Calculated properties

## a-InGaZnO₄ (low density, 5.24 g/cc), In atom (bonded to 5 O; 3.90 Å from the defect) at an O vacancy (charge 0; the missing O was bonded to 1 Ga and 2 Zn; nearest metals Zn at 1.4 Å, Zn at 1.6 Å, Ga at 1.6 Å, Zn at 3.5 Å and Ga at 3.6 Å)
HSE06 on r2SCAN geometries results
remark: such values missed their lab check, which had only other elements; a learned potential made the glass
quadrupole coupling C_Q of ¹¹⁵In: -209 MHz